Calculated properties

When zinc-blende BP (F-43m) (+2% uniaxial strain along [110], other dimensions held) is calculated with PBEsol, the static dielectric constant κ is 9. In experiments on unstrained BP (cubic, F-43m), the static permittivity is 11 (298 K).
We ran PBEsol on ScLaAl2Si2 (#164) and found that its lowest zone-center optical phonon frequency (negative if imaginary) is 109.0 1/cm, its ab-plane electron-phonon resistivity at 300 K is 23.83 uOhm cm, its c-axis ρ_e-ph at 300 K is 38.97 uOhm cm, its λ is 0.197 and its electron mean free path (EMFP) at 300 K is 11.41 nm.
When Ti4NiAg (#65) (at the lattice parameters of Ti4PdAg) is calculated with PBEsol, the calculated band-gap energy is 0.0 eV.
We ran LDA on MgTaRuIr (#216) and found that its lowest zone-center optical phonon frequency (negative if imaginary) is 159.0 1/cm.
We ran PBEsol on NbTi2 (#227) (remark: doubtful: two programs disagree under PBEsol) and found that its D(E) averaged from about 0.2 eV below to about 0.2 eV above E_F is 1.983 states/eV per atom.
When CaMg3Rh4N4 (#121) is calculated with PET-MAD-S 1.6 (machine-learned potential), the formation energy is -0.5 eV/atom.
We ran r2SCAN on LiHfRhSi (#216) and found that its average κ_L at 300 K is 16.85 W m⁻¹ K⁻¹ and its average lattice thermal conductivity of the isotopically pure crystal at 300 K is 17.06 W m⁻¹ K⁻¹.
When Ag2CdPbS2Se2 (#42) is calculated with r2SCAN-L, the average volume per atom is 27 Å^3/atom.